First-principles data

Compound, Symmetry, System, Method, Remark, Result
tetragonal Co2Ti3W, No. 123, -, r2SCAN meta-GGA, -, atomic volume 13.9 Å³/atom
rhombohedral Cd2Se3TeZn2 (11-20) surface, No. 160, slab thickness = 8.4 Å, HSE06 hybrid DFT, -, ionization potential 6.08 eV
Sr2PdZn, R3m, "(11-20) surface, 6.6 Å film", r2SCAN+SOC, doubtful: it includes the strain energy of another functional's geometry, γ_surf 0.66 J m-2
orthorhombic BaGe2Ru2 (100) surface, No. 70, slab thickness = 6.3 Å, AM05, doubtful: it includes the strain energy of another functional's geometry, γ_surf 1.43 J m-2
tetragonal AgHfZr (100) surface, No. 129, slab thickness = 7.7 Å, DFT-LDA, -, electron work function 3.34 eV
tetragonal AuIrSr4, No. 123, -, DFT-LDA, -, DOS within ~0.2 eV of EF 0.242 states/eV per atom
FePt2, I4/mmm, "(001) surface, 11.3 Å film", DFT-LDA, -, net magnetization 1.23 μ_B/atom
orthorhombic AlB4Mn3, No. 47, "Ga_B defect (8-fold site), sublattice concentration 1/16", PBEsol+DMFT, -, maximum long-time d-shell magnetic moment in the paramagnetic phase 1.358 μ_B; largest instantaneous d-shell moment m_inst 2.215 μ_B
rhombohedral Cu2MgZn4 (0001) surface, No. 166, slab thickness = 12.4 Å, r2SCAN meta-GGA, -, electron work function 3.95 eV
MgZnW2N4, Imm2, -, DFT (PBEsol), -, average electron effective mass 0.60 m₀
triclinic PtSe4Te, No. 2, -, HSE06 hybrid DFT, -, computed band-gap energy 0.42 eV
orthorhombic Al9TiW2, No. 69, -, PBEsol+DMFT, -, computed band-gap energy 0.00 eV